DFT results

With DFT (r2SCAN), we obtain for Hf2Ti4C3P3 (space group C2/c, monoclinic) an orbital-resolved DOS at E_F for Hf 5d (eV⁻¹ per Hf atom) of 0.62, an orbital-resolved DOS at E_F for Ti 3d (eV⁻¹ per Ti atom) of 1.02, an orbital-resolved DOS at E_F for C 2p (eV⁻¹ per C atom) of 0.097 and an orbital-resolved DOS at E_F for P 3p (eV⁻¹ per P atom) of 0.22.

Calculations on UHO (space group F-43m) with DFT (r2SCAN) yield a N(E_F) with SOC of 0.59 per eV per atom.

With DFT (r2SCAN), we obtain for CeZn2 (space group Imma) a magnetic moment of 0.00 Bohr magnetons per atom.

Calculations on Y3AlTiS7 (space group P63, hexagonal) with DFT (r2SCAN) yield an effective mass of electrons of 1.00 mₑ.